Simulation summary

With DFT (r2SCAN), we obtain for a (0 1 0)-oriented Mg2PtPd3 surface (Cmmm) (film thickness 18.2 Å) a mean distance to the nearest neighbour of 2.720 Å, a distance between the film's outermost nuclei of 16.21 Å and a shortest distance between two atoms of 2.680 Å.
Calculations on neutral interstitial O in W2CrTeO12 (P1) (32-atom simulation cell) with DFT (r2SCAN) yield a net spin moment of the cell of 2 μB and a largest spin moment on one atom of 0.818 μB.
Calculations on Ga4Al2P3Sb3 (Cm) with rVV10 (remark: doubtful: it includes the strain energy of another functional's geometry) yield an energy of formation of -0.23 eV/atom.
With DFT-PBEsol, we obtain for O substituting for N (site 2 of 2) in Nb6CN2 (P312) (1 in 6) a density of states within about 0.4 eV of the Fermi level of 0.366 states/eV per atom.
Calculations on Mo3Ru5 (P-6m2) with PET-MAD-S 1.6 (machine-learned potential) yield a lowest optical phonon at the zone centre (negative if imaginary) of 35.74 cm⁻¹.
With PET-OMat-S (machine-learned potential), we obtain for Sn6Ge14As (P1) (far pair) an interaction energy of the pair (negative for attraction) of 0.148 eV.
With DFT-PBEsol, we obtain for WPd2Ag (P4/mmm) a bulk modulus of 199 GPa.
Calculations on a Cl-for-S substitution (next to 3 Sn) in HfSn3S2Se6 (Pm) (1 out of 8) with PET-OMat-S+D3(BJ) (machine-learned potential) yield a substitution energy of -1.05 eV.
Calculations on a (1 0 0)-oriented V7Pt surface (I4/mmm) (film thickness 8.4 Å) with MACE-MPA-0 (machine-learned potential) yield a surface energy of 2.33 J/m2.
With DFT (r2SCAN), we obtain for La2Ti13Se12 (P1) (two dopants in close proximity) (remark: doubtful: the cells may differ in a second way, such as a distortion that only some of them made, so their differences needn't come from the stated change) a density of states within about 0.4 eV of the Fermi level of 0.765 states/eV per atom.
With DD-r2SCANH, we obtain for VS2N3Cl2 (P-1) a calculated widest gap near the Fermi level of 2.231 eV and a calculated gap between filled and empty levels of 2.231 eV.
With mBEEF, we obtain for a Pb-for-Cu substitution in 2H-YCuO2 (P63/mmc) (1 out of 8) (remark: doubtful: it includes the strain energy of another functional's geometry) a substitution energy of 1.79 eV.
Calculations on a neutral Al vacancy in In3Al2N5 (I-4m2) (50-atom cell) with hybrid DFT (HSE06) yield a calculated gap between filled and empty levels of 0.653 eV, a net spin moment of the cell of 3 μB and a largest spin moment on one atom of 0.540 μB.
Calculations on Ta2SnTe6 (C2/m) with hybrid DFT (HSE06) yield a density of states within about 0.4 eV of the Fermi level of 0.358 states/eV per atom.
Calculations on a neutral Ag-on-In antisite (site 2 of 2) in NaAgIn2Te4 (I-4) (32-atom cell) with DFT (r2SCAN) (remark: doubtful: the moment doesn't fit the electron count, so bands are partly filled on this k-mesh) yield a net spin moment of the cell of 1.208 μB and a largest spin moment on one atom of 0.121 μB.
With DFT (r2SCAN), we obtain for a (1 1 0)-oriented FeCo2Pt5Ni2 surface (P4/mmm) (film thickness 5.7 Å) a surface energy of 2.24 J/m2.
With HISS, we obtain for a (0 0 1)-oriented MgAg3ZnGa surface (P21/m) (film thickness 8.9 Å) (remark: doubtful: it includes the strain energy of another functional's geometry) a surface energy of 0.65 J/m2.
Calculations on the (100) surface of Sc2ZrIn (I-4m2) (6.5 Å film) with DFT (LDA) yield a density of states within about 0.2 eV of the Fermi level of 1.581 states/eV per atom.
Calculations on H substituting for O (site 3 of 4) in Zn3Ta2O8 (C2/c) (1 in 16) with DFT-PBEsol yield a net spin moment of the cell of 1 μB and a largest spin moment on one atom of 0.163 μB.
Calculations on AgSnSb (F-43m) with DFT-PBEsol yield a lattice constant a of 6.735 Å, a density of 7.574 g/cm³, a mean distance to the nearest neighbour of 2.916 Å and a mean distance from Ag to its 8 nearest neighbours of 2.916 Å.
With hybrid DFT (HSE06), we obtain for RhPt2Cu8 (C2/m) (remark: doubtful: it includes the strain energy of another functional's geometry) an energy of formation of -0.08 eV/atom.
Calculations on a (1 1 0)-oriented ZrPtZnIn surface (F-43m) (film thickness 6.9 Å) with hybrid DFT (HSE06) (remark: doubtful: it includes the strain energy of another functional's geometry) yield a surface energy of 1.12 J/m2.
Calculations on Ca3CePd4 (P4/mmm) with DFT-PBEsol yield a lattice constant a of 3.480 Å, a lattice constant c of 14.04 Å, a density of 6.700 g/cm³, a mean distance to the nearest neighbour of 2.988 Å and a mean distance from Ce to its 8 nearest neighbours of 2.963 Å.
Calculations on Sc6Co3As2P (C2) with DFT-PBEsol yield a longitudinal speed of sound in a polycrystal of 6.036 km/s, a transverse speed of sound in a polycrystal of 3.338 km/s and an elastic Debye temperature of 434.4 K.